Computed values

Tl<sub>8</sub>CaO<sub>5</sub> (R-3m), carriers: both by HSE06 hybrid DFT (remark: or more) -> electron mass in HSE06, in the heaviest direction 50 mₑ